* monoclinic HfO<sub>2</sub>(001) after amination to coverages of 3.8 nm⁻² bridging NH<sub>2</sub> and 3.8 nm⁻² bridging OH, MoOCl4 adsorbed, 1.06 nm² cell: r2SCAN+rVV10 (remark: the slab has a lower form) change in the cell's dipole moment on adsorption (positive if its positive end points outward) -0.72 e Å, zero-point correction to the adsorption energy 0.03 eV, harmonic entropy of adsorption (250 °C, 1 bar) -195 J/(mol K)
* methylated amorphous SiO2 (a model of SiOCH), with 2.8 Si-CH3 and 1.4 OH per nm², carrying the product of O-H* + Mo(NMe2)4 → O-Mo(NMe2)3* + HNMe2, H2 adsorbed, 1.45 nm² cell: r2SCAN+rVV10 (remark: a bond of the adsorbed molecule is much longer than in the gas; one patch of a glass that a learned potential made; the slab may have a lower form) change in the cell's dipole moment on adsorption (positive if its positive end points outward) -0.04 e Å, zero-point correction to the adsorption energy 0.19 eV, harmonic entropy of adsorption (250 °C, 1 bar) -133 J/(mol K)
* TiN(111) with a full monolayer of O at the next-layer N lattice sites and 1/3 ML H bonded to O, tetraisopropoxohafnium adsorbed, 1.62 nm² cell: r2SCAN+rVV10 change in the cell's dipole moment on adsorption (positive if its positive end points outward) 0.33 e Å, change in work function on adsorption -0.37 eV, zero-point correction to the adsorption energy -0.02 eV, harmonic entropy of adsorption (250 °C, 1 bar) -280 J/(mol K)
* a-Si<sub>3</sub>N<sub>4</sub> surface bearing 4.3 NH<sub>2</sub> groups and 4.3 NH groups per nm², tris(acetylacetonato)iridium adsorbed, 2.33 nm² cell: r2SCAN+rVV10 (remark: one patch of a glass that a learned potential made; the slab has a lower form) change in the cell's dipole moment on adsorption (positive if its positive end points outward) -0.10 e Å, zero-point correction to the adsorption energy 0.04 eV, harmonic entropy of adsorption (250 °C, 1 bar) -219 J/(mol K)